With DFT-PBEsol, we obtain for Mg₂TiSiO₆ (R3, #146) (+2.4% strain applied along the [112̄0] axis) (remark: doubtful) a mean electron mass of 3.81 m_e.